DFT results

In the lab, InAs (F-43m) shows a bulk modulus of 59.2 GPa (4-coordinated). According to DFT-PBE, zincblende InAs in F-43m, No. 216 has a bulk modulus of 48 GPa.
According to DFT-r2SCAN, ordered PbGe0.75Sn0.25 in P3m1, No. 156 (remark: doubtful: it includes the strain energy of another functional's geometry) has an energy of formation of 0.24 eV per atom.
At the DFT-r2SCAN level, ordered In0.4Ga0.2Al0.4Sb in Cm, No. 8 (under biaxial strain of -4.5% in the (001) plane) shows a lattice constant a of 14.14 Å, a lattice constant b of 4.266 Å, a lattice constant c of 11.05 Å, a density of 5.352 g/cm³, a mean distance to the nearest neighbour of 2.649 Å and a shortest distance from Al to its first shell of neighbours of 2.609 Å.
At the DFT-r2SCAN level, ordered Ge0.375Si0.625 in Pmm2, No. 25 (under biaxial strain of +3% in the (001) plane) shows a mean in-plane stress, positive in tension of 4.618 GPa.
At the DFT-PBEsol level, NiO in F-43m, No. 216 (lattice parameters set to ZnO values) shows a mean distance to the nearest neighbour of 1.974 Å and a mean distance from the Ni site to its 4 nearest neighbours of 1.974 Å.
According to AM05, TaMo3 in Pm-3n, No. 223 has a density of states within about 0.2 eV of the Fermi level of 0.758 states/eV per atom.
According to DFT-PBE, Sn2GeSi in Cm has a density of states within about 0.2 eV of the Fermi level of 0.370 states/eV per atom and a mean Fermi velocity of 9.315 10⁵ m/s.
At the DFT (LDA) level, In2AlAs2Sb in Imm2, No. 44 (-1% axial strain in the [001] direction) (remark: doubtful: the gap is so narrow that the bands may be crossed or inverted) shows a theoretical smallest direct gap of 0.083 eV.
At the PBE+D4 level, B32 NaTl (+3% biaxial (110) strain at constant perpendicular cell length) shows a density of states within about 0.2 eV of the Fermi level of 0.446 states/eV per atom, a mean Fermi velocity of 6.548 10⁵ m/s, an energy relative to the unstrained cell of 6.841 meV/atom and a mean in-plane stress, positive in tension of 1.183 GPa.
According to DFT-PBEsol, HfZr3S8 in P-4m2 has a lowest optical phonon at the zone centre (negative if imaginary) of -59.59 cm⁻¹.
At the DFT-r2SCAN level, AgCu2Sb in F-43m, No. 216 shows a lowest optical phonon at the zone centre (negative if imaginary) of 33.84 cm⁻¹.
At the DFT-PBEsol level, TiO2 in P3121 shows an energy relative to the rutile structure of 153.0 meV/atom.
At the DFT-r2SCAN level, SbBN2 in R3m shows a volume of 10.6 Å³ per atom.
According to DFT-PBE, Rb2ScAgBr6 in Fm-3m (+4.5% biaxial strain in the (111) plane, other dimensions held) has a mean electron mass of 0.53 electron masses.
At the DFT-PBE level, TiWO5 in Pmn2_1, No. 31 (shear strain of +4.5% between the [010] and [001] directions) shows a theoretical band gap of 0.97 eV.
According to DFT-PBEsol, L11 NiCu in R-3m (-2% biaxial strain in the (0001) plane) has a volume of 10.5 Å³ per atom.